Simulation summary

W on S's site in free-standing monolayer 2H-MoS2 by rev-vdW-DF2 => charge state with the lowest formation energy at midgap E_F 0.00 e
O-for-Sn substitution in a freestanding monolayer of SnO by r2SCAN+rVV10 => charge state with the lowest formation energy at midgap E_F -1 e